GeSi4 (R-3m) (+5.4% shear strain between [11-20] and [1-100]) was studied in PET-OMat-S (machine-learned potential), where its energy relative to the unstrained structure equals 11.67 meV/atom and its τ equals 3.246 GPa.
A nanosheet of Ga6Te3Se2S (uniaxial strain of +6% parallel to the shortest primitive vector) was studied in PET-MAD-S 1.6 (machine-learned potential), where its energy relative to the unstrained structure equals 21.43 meV/atom and its uniaxial stress as force per unit width (positive for tension) equals 3.329 N/m.
SnTiSrBaO6 (No. 47) ((100)-plane biaxial strain: +2.4%) was studied in rigid-ion Morse (force field), where its energy relative to the unstrained structure equals 12.17 meV/atom and its average in-plane stress (tensile positive) equals 5.941 GPa.
ordered Ba0.5Sr0.5TiO3 (No. 225) ((001)-plane biaxial strain: +4.5%) was studied in DFT (PBE), where its energy relative to the unstrained structure equals 44.79 meV/atom and its average in-plane stress (tensile positive) equals 11.83 GPa.
Within MACE-MPA-0 (machine-learned potential), hexagonal La2O2S (P-3m1) (-2.4% uniaxial strain along [0001]) is found to have an energy relative to the unstrained structure of 4.386 meV/atom and a uniaxial stress (tension positive) of -2.870 GPa.
L12 Pd3Fe (+2.4% equibiaxial strain in (110), other strain components zero) was studied in MEAM (force field), where its energy relative to the unstrained structure equals 18.31 meV/atom and its average in-plane stress (tensile positive) equals 8.016 GPa.
Within MACE-MPA-0 (machine-learned potential), FeGeSi (No. 69) ((001)-plane biaxial strain: +1.5%) is found to have an energy relative to the unstrained structure of 5.117 meV/atom and an average in-plane stress (tensile positive) of 3.982 GPa.
Within DFT (r2SCAN), TiSiO4 (No. 3) ([010] axis strained uniaxially by -3.6%) is found to have an energy relative to the unstrained structure of 3.724 meV/atom and a uniaxial stress (tension positive) of -1.992 GPa.